Calculated properties

PBEsol run on Co₈Cr (I4/mmm), +2.4% uniaxial strain along [100] (remark: doubtful) finished: average volume per atom = 11 Å³/atom